{"formula": "4H-SiC(0001), with one OH on each top Si atom", "case": "recoil ejection of OH from the surface, kick along the outward normal to the group OH as a whole, which has 1 O-Si bond to the surface and whose O lies 0.41 Å below the highest atom, 0.98 nm² cell at 0 K, one trajectory after a recoil of 6.957 eV", "xc": "r2SCAN molecular dynamics", "vertical displacement of OH at 6.34 fs [Å]": 0.53, "vertical displacement of OH at 13.87 fs [Å]": 1.05, "vertical displacement of OH at 22.73 fs [Å]": 1.53, "vertical displacement of OH at 33.23 fs [Å]": 2.00, "vertical displacement of OH at 46.73 fs [Å]": 2.52, "vertical displacement of OH at 61.73 fs [Å]": 3.04}
{"formula": "water-induced Ga–O bond scission in aqueous Ga(OH)2(H2O)-OGa(OH)2(H2O) (a molecular model of Ga2O3)", "case": "3 further explicit waters, in pure water, hydrolysis", "xc": "ωB97M-V/SMD//B3LYP-D4", "remark": "this method missed its lab check; the change with temperature is unreliable; the metal has fewer neighbors than in many solids, so may react far more easily than its film; the metal may hold too few waters; ωB97M-V's barriers on metals are below measured ones; forms with a further bridge, which can be much lower, were left out", "ΔG‡(80 °C, largest rise from reactants or any earlier minimum) [kJ/mol]": 38.2, "common logarithm of the transition-state theory (TST) rate per bond per second in pure water at 80 °C": 7.2, "ΔG‡(160 °C, largest rise from reactants or any earlier minimum) [kJ/mol]": 55.5, "common logarithm of the transition-state theory (TST) rate per bond per second in pure water at 160 °C": 6.3}
{"formula": "HF2⁻-induced Si–Si cleavage of Si(SiH3)2F-SiH3 in water (cluster model for Si)", "case": "3 further explicit waters, etchant at 1 mol/L, associative path", "xc": "B3LYP-D4/C-PCM", "remark": "this method missed its lab check; B3LYP-D4 and ωB97M-V disagree, so the saddle may be misplaced", "free-energy increase ΔG at 25 °C between the two states identified by ωB97M-V as setting the barrier [kJ/mol]": 106.6}
{"formula": "gaseous Ca(EtCp)2", "xc": "PBE0-D3(BJ)", "d_min(Ca-C), central atom to ligand [Å]": 2.603, "maximum centre–ligand Ca–C bond distance [Å]": 2.618, "q_IAO of the central Ca [e]": 1.88, "q_Bader(Ca), central atom [e]": 1.50}
{"formula": "(21-31) twin boundary in hcp ruthenium containing phosphorus impurities", "case": "1.07 solute atoms per nm²", "xc": "DFT-PBEsol", "remark": "the same calculation in r2SCAN missed its lab check", "solute segregation energy from its most stable site in bulk Ru to the most favourable segregation site (negative for exothermic segregation) [eV]": -2.02}
{"formula": "one added water molecule (whole or as two hydroxyls) in amorphous In-Ga-Zn oxide (In:Ga:Zn = 1:1:4)", "case": "at a site beside a void where it rests at charge 0 as two hydroxyls, with O bonded to Ga at 1.88 Å, Zn at 2.04 Å, Zn at 2.30 Å, and O bonded to Zn at 1.93 Å, Zn at 1.99 Å, Fermi level at the conduction band minimum, against water vapour", "xc": "DFT-r2SCAN", "remark": "a learned potential made the glass; not checked against measurements, and a related check on crystals missed; without dispersion; one site in one model", "E_form, charge state 0 [eV]": -1.09}
{"formula": "the reaction CH3C(CH)CH* → CH3CCH* + CH* on W(110)", "xc": "harmonic transition-state theory on RPBE//rev-vdW-DF2", "log10 of the forward rate constant in s⁻¹ at 200 °C": 10.9, "log10 of the forward rate constant in s⁻¹ at 300 °C": 11.3, "log10 of the forward rate constant in s⁻¹ at 400 °C": 11.5, "lg(k_rev/s⁻¹) at 300 °C, site-normalised, unit coverages": -3.2}
{"formula": "the gas-phase dissociation Ir(NMe2)3⁺ → Ir(NMe2)2 + NMe2⁺", "xc": "ωB97M-V//ωB97X-D3(BJ)", "remark": "not checked against measurements; a ground state's spin is unsure; the ion is taken intact, though it has a lower isomer", "dissociation energy D_0 [eV]": 4.99}
{"formula": "aqueous cleavage of the Si-O bond of Si(OH)2-O in the ring Si(OH)2O(SiH2O)3 (a cluster model of SiO2) by HF2⁻", "case": "3 further explicit waters, etchant at 1 mol/L, associative path", "xc": "PBE0-D3(BJ)/SMD//B3LYP-D4", "remark": "this method missed its lab check", "ΔG‡(25 °C, largest rise from reactants or any earlier minimum) [kJ/mol]": 50.2, "log10 of the pseudo-first-order Eyring rate constant per bond in s⁻¹ at 25 °C and 1 mol/L etchant": 4.0}
{"formula": "orthorhombic lutetium tritelluride (LuTe3)", "sg": "#63", "case": "r2SCAN structure, axes a < c < b", "xc": "r2SCAN + Boltzmann transport with a constant mean free path", "remark": "this method missed its lab check; without dispersion, so weakly bound layers or chains may lie too far apart; so anisotropic that a polycrystal's value can lie far from the mean; numerically unsure, as it hardly conducts in one direction", "ordinary Hall effect (OHE) coefficient in a weak a-axis magnetic field at 295 K (negative for electrons) [×10⁻¹⁰ m³/C]": -0.618, "295 K ordinary Hall coeff. (low field, B along b, − for electrons, + for holes) [×10⁻¹⁰ m³/C]": 0.023, "normal Hall coefficient at 295 K in a weak magnetic field parallel to c (negative for n-type conduction) [×10⁻¹⁰ m³/C]": -9.11, "295 K ordinary Hall coeff. (low field, avg. over directions, − for electrons, + for holes) [×10⁻¹⁰ m³/C]": -3.24}
{"formula": "pyrrole adsorbed on amorphous Si2N2O with 1.7 NH2, 3.4 OH and 3.4 NH per nm²", "case": "coverage 0.85 per nm², intact", "xc": "r2SCAN+rVV10", "remark": "one small patch, and a learned potential made the glass; the surface is metastable, as it has a lower form", "shortest hydrogen bond (N-H···N), adsorbate H to acceptor [Å]": 1.96, "largest adsorption-induced change in N-H bond length [Å]": 0.018}
{"formula": "amorphous Si3N4 with 4.3 NH2 and 4.3 NH per nm²", "case": "reaction N-H* + SiH3(NSi2H6) → N-SiH2(NSi2H6)* + H2, 1.16 nm² cell", "xc": "r2SCAN+rVV10", "remark": "not checked against measurements; its edge-sharing tetrahedra may be unusually reactive; one patch of a glass that a learned potential made; the slab has a lower form", "ΔE_rxn (separated reactants → adsorbed products) [eV]": -1.06, "reaction energy including product desorption, relative to the separated reactants [eV]": -0.98, "desorption energy of the gaseous by-product [eV]": 0.08}
{"formula": "gas-phase dissociative ionization e⁻ + BMeI2 → BMeI⁺ + I + 2 e⁻", "xc": "PBE0-D3(BJ)//ωB97X-D3(BJ)", "remark": "not checked against measurements", "0 K thermochemical threshold energy [eV]": 10.08}
{"formula": "a 5-atom Ti cluster on bare TaC(100)", "case": "unreacted with the surface", "xc": "RPBE", "remark": "the same calculation in r2SCAN+rVV10 missed its lab check", "energy of the heaped or upright form less the flat-lying form [eV]": 0.13}
{"formula": "Au substitutional at the Mo site of freestanding single-layer 2H-MoTe2", "xc": "rev-vdW-DF2", "remark": "such values missed their lab check", "charge-state transition level (2+/+) referenced to the VBM [eV]": -0.40, "charge-state transition level (2+/+) under the CBM [eV]": 1.51, "defect level ε(+2/+1) with respect to the vacuum level [eV]": -5.48, "charge-state transition level (+/0) referenced to the VBM [eV]": 0.01, "charge-state transition level (+/0) under the CBM [eV]": 1.10, "defect level ε(+1/0) with respect to the vacuum level [eV]": -5.07}
{"formula": "amorphous HfO2 with 6.7×10¹⁴ OH/cm²", "case": "reaction O-H* + AlMe2(OiPr) → O-AlMe2* + iPrOH (AlMe2(OiPr) = isopropoxodimethylaluminium), 1.19 nm² cell, gas at 10 Pa", "xc": "transition-state theory on ωB97M-V//r2SCAN+rVV10", "remark": "r2SCAN+rVV10 missed its lab check on sticking probabilities; includes a rearrangement of the surface; one patch of a glass that a learned potential made", "Arrhenius activation energy of the surface reaction starting from the adsorbed state at 250 °C [eV]": 0.62, "lg(k/s⁻¹) for the reaction starting from the adsorbed state, 250 °C": 6.9}
{"formula": "tetragonal dimolybdenum nitride (Mo2N)", "sg": "#141", "case": "Mo lattice sites left vacant at random, 3.1 per 100 lattice sites, or 5% of the Mo sites, atoms at rest, averaged over directions", "xc": "r2SCAN + Kubo-Greenwood on PBEsol geometries", "remark": "not checked against measurements; the perfect host distorts too; even the perfect host changes shape in PBEsol, so it may not keep this structure", "ρ_0 [μΩ cm]": 93.1, "residual electrical resistivity normalized by defect concentration [μΩ cm per % of sites]": 30}
{"formula": "silyl-transfer reaction NiCl2 + Si2H6 → Ni(SiH3)Cl + SiH3Cl in the gas phase", "xc": "CCSD(T)//ωB97X-D3(BJ)", "remark": "not checked against measurements; a large T1 diagnostic", "298 K reaction enthalpy [kJ/mol]": 46.4}
{"formula": "the reaction 27/2 NiSi(s) + NiCp(NO)(g) → 29/4 Ni2Si(s) + 1/4 Si3N4(s) + 1/2 SiO2(s) + 5 SiC(s) + 5/2 H2(g)", "xc": "r2SCAN+rVV10//rev-vdW-DF2", "remark": "this method missed its lab check, putting depositions too far uphill", "electronic energy of reaction [eV]": -9.80, "ΔG_rxn (200 °C, each gas at 1 bar) [eV]": -10.59, "ΔG_rxn (300 °C, each gas at 1 bar) [eV]": -10.66, "ΔG_rxn (400 °C, each gas at 1 bar) [eV]": -10.72}
{"formula": "Cl-covered Si(001)-2×1", "case": "reaction SiCl2(g) + Cl* → SiCl3* (insertion in a surface bond) at a surface Ge atom next to Si, 2.36 nm² cell", "xc": "r2SCAN+rVV10", "remark": "not checked against measurements", "adsorption energy before reaction (negative if bound) [eV]": -0.32, "reaction energy ΔE, separated reactants → product [eV]": -2.05}
{"formula": "process HF + GeH2(SiH3)2 → GeHF(SiH3)2 + H2 in the aqueous phase", "case": "undissociated molecules at 1 mol/L in pure water, no explicit solvent", "xc": "PBE0-D3(BJ)/SMD//B3LYP-D4", "remark": "checked against only a few measurements; the continuum hydrates HF too weakly", "free-energy change ΔG from reactants to products at 25 °C [kJ/mol]": -12.3}
{"formula": "clean C54-TiSi2(001) slab", "case": "surface Ti atom (bonded to 8 Si, and to O of the adsorbate; level with the adsorbate-free surface's top heavy atom) beside intact adsorbed EtOH, coverage 0.64 per nm²", "xc": "RPBE ΔSCF on r2SCAN+rVV10 geometries", "remark": "its lab check passed, but had no case like this; the thin slab distorts; the surface is metastable, as it has a lower form", "Ti 2p3/2 CLS relative to the substrate component [eV]": 0.66}
{"formula": "neutral Xe atom interacting with a neutral Ta atom in vacuum", "case": "lowest electronic state found, head-on collision, by centre-of-mass energy", "xc": "scalar-relativistic Hartree-Fock", "remark": "not checked against measurements", "minimum internuclear distance at a collision energy of 300 eV [Å]": 1.019, "minimum internuclear distance at a collision energy of 1000 eV [Å]": 0.753, "minimum internuclear distance at a collision energy of 3000 eV [Å]": 0.554}
{"formula": "t-ZrO2 (110) slab in vacuum (P42/nmc, 6 cation layers)", "case": "indexed on a 3.6 × 3.6 × 5.2 Å cell, 1×2 cell, bare, held to its symmetry", "xc": "one-shot HSE06 on r2SCAN+rVV10 orbitals and geometries", "remark": "this method missed its lab check; keeps its phase only while its symmetry is held; the k-mesh can miss a band edge", "ionization energy from the bulk VBM averaged over both surfaces [eV]": 9.12}